Computed values

[RPBE on rescaled rev-vdW-DF2 geometries] one In atom filling a single Ni vacancy 3.8 Å beneath the Si-terminated (111) facet of NiSi2 (remark: the same calculation in rev-vdW-DF2 missed its lab check on pure metals; metastable, as a structure with a displaced host atom lies over 1 eV lower): substitution energy ΔE_sub (In source: InH3 gas minus 3/2 H2, Ni sink: bulk ferromagnetic Ni) = 3.05 eV
[GGA-PBEsol] clean silicon (100) surface with p(2×2) dimer buckling, band of the antisymmetric N-C stretch of CH3 bonded to N (mixed with the skeletal bend at Si bonded to N and three Si; rock of CH3 bonded to N; one mode per cell) at the reacting site after the step SiMe3(NMe2) → SiMe3* + NMe2*, 1.2 nm² cell (remark: not checked against measurements; the product may have lower forms; rough, from few k-points): total in-plane IR intensity per cell (both components added) = 190 km/mol
[r²SCAN] a Si dangling bond (backed by three Si) near the interface of HfO2/SiO2 on Si(001), 0.4 Å into the Si from interface 1, the upper (001) face of Si against SiO2, total charge +1, reaction: Si-H + H in a bond of the channel → bare Si + H2 (remark: one path at one site in one model; the same calculation in HSE06 missed its lab check): Ea,fwd = 0.86 eV, activation energy of the reverse reaction = 0.54 eV, total-energy change from initial to final state = 0.32 eV
[HSE] V_O near the interface of m-HfO2 (001) over amorphous SiO2, 3.4 Å into the amorphous SiO2 from interface 1, at a site bonded to 2 Si (remark: one site in one model; this method missed its lab check): +2/0 transition energy with respect to the valence-band top of monoclinic HfO2 = 2.30 eV, depth of the (+2/0) transition level below the m-HfO2 conduction-band edge = 3.39 eV, E(+2/0) − EV, with EV of amorphous SiO2 = 2.84 eV, EC − Et (+2/0, a-SiO2) = 4.63 eV
[r²SCAN] amorphous indium gallium zinc oxide with an atomic ratio of In:Ga:Zn = 1:3:6, O atom (bonded to 1 Ga and 2 Zn; 3.81 Å from the defect) at interstitial H (charge +1; as a hydroxyl; nearest metals Ga at 2.4 Å, Zn at 2.6 Å, Zn at 2.7 Å, Zn at 2.8 Å and Ga at 3.2 Å) (remark: not checked against measurements; a learned potential made the glass; without the cell's charged background, about 0.2 eV higher per unit of positive charge; with the core hole its sign may differ): initial-state ΔBE(O 1s) vs. the O mean in the defect-free film = 0.21 eV, defect-induced initial-state shift in the O 1s binding energy of the same atom = 0.06 eV
[r2SCAN+rVV10] α-cristobalite SiO2(101) at a hydroxyl coverage of 4.9 nm⁻² (one OH per silanol Si), reaction O-SiHCl2* + NH2 → O-SiCl2* + NH3 (hydrogen abstraction by a radical; following O-H* + SiHCl3 → O-SiHCl2* + HCl; the grafted Si is bonded to one O of the surface), 1.63 nm² cell: energy of the slab's highest occupied state with respect to vacuum after reaction and desorption of any gaseous byproduct = -6.32 eV, E_LUMO − E_vac of the slab after reaction, with any gaseous byproduct removed = -3.73 eV, μ_after − μ_before for the surface in this step (per cell, outward component, without any gaseous product) = -0.05 e Å
[r²SCAN] a-InGaO (In:Ga = 3:1), In atom (neighbours O at 2.07, 2.07, 2.16, 2.29 and 2.29 Å; nearest metal Ga at 3.01 Å; 2.13 Å from the defect) at an O vacancy (charge +1; the missing O was bonded to 2 In and 1 Ga; nearest metals Ga at 1.8 Å, In at 2.1 Å, In at 2.7 Å, In at 2.9 Å and In at 3.7 Å) (remark: not checked against measurements; a learned potential made the glass; this method's Ga and In couplings were 30 to 70% too small in two measured radicals; the isotropic part lacks core polarization; this form is never the stable one in HSE06): isotropic hyperfine interaction with the indium-115 nucleus = 308 MHz, principal ¹¹⁵In hyperfine coupling constant of least magnitude = 280 MHz, intermediate-magnitude principal value of the ¹¹⁵In hyperfine tensor = 286 MHz, largest-magnitude principal value of the ¹¹⁵In hyperfine tensor = 358 MHz
[CCSD(T)//ωB97X-D3(BJ)] In(CH3)3 + SiH2I2 → In(CH3)2I + SiH2ICH3 (gas-phase ligand exchange) (remark: not checked against measurements; its basis overbinds saddles with such heavy atoms, so the barrier is probably too low): activation enthalpy ΔH‡ at 298 K for the singlet pathway from isolated reactants = 57.1 kJ/mol